Simulation summary

* NaMo₃O₆ (space group P2₁/m): r²SCAN+rVV10 total magnetic moment per atom 0.00 μ_B/atom
* Ti₂CuC (space group P6₃/mmc): r²SCAN total magnetic moment per atom 0.12 μ_B/atom
* CrVMoO7 (space group P-1): PBE total magnetic moment per atom 0.00 μ_B/atom
* Sc₂GeF₈ (space group Cc): r²SCAN+rVV10 total magnetic moment per atom 0.00 μ_B/atom
* Ta₂NiTe₃ (space group C2/m): r²SCAN+rVV10 (remark: the magnetic order is undecided) total magnetic moment per atom 0.00 μ_B/atom
* Li₃GdSb₂ (space group P-3m1): r²SCAN total magnetic moment per atom 0.00 μ_B/atom
* MgTiMo₂O₆ (space group Imm2): r²SCAN+U total magnetic moment per atom 0.00 μ_B/atom
* NaEuBO₃ (space group C2/c): r²SCAN (remark: the magnetic order is undecided) total magnetic moment per atom 1.17 μ_B/atom